| Crystal | Space group | Functional | avg. Bader charge (Ir) [e] | avg. Bader charge (Pt) [e] | avg. Bader charge (Ge) [e] |
|---|---|---|---|---|---|
| Ir3PtGe4 | Pm | r2SCAN meta-GGA | -0.62 | -0.63 | 0.62 |